- the gas-phase dissociative electron attachment e⁻ + Cu(PF3) → Cu⁻ + PF3: B2GP-PLYP-D3(BJ)//ωB97X-D3(BJ) (remark: not checked against measurements) E_th (thermochemical, 0 K) -0.72 eV
- reaction (CF₃)₂CHOH(g) + e⁻ → CF₃CHCF₃⁺(g, rearranged) + OH(g) + 2e⁻, parent molecule: hexafluoroisopropanol: CCSD(T)//ωB97X-D3(BJ) E_th (thermochemical, 0 K) 13.48 eV